Simulation summary

- initially bare diamond(100), with symmetric dimers (2×1), then modified (added F: 4.0 per nm²), recoil ejection of F from the surface, outward normal impulse on an outermost fluorine atom bound to 1 surface carbon atom, 1.01 nm² simulation cell at 0 K: r2SCAN meta-GGA bond length d_F–C to the substrate before the impulse 1.38 angstrom, initial Bader charge of the F recoil atom -0.66 e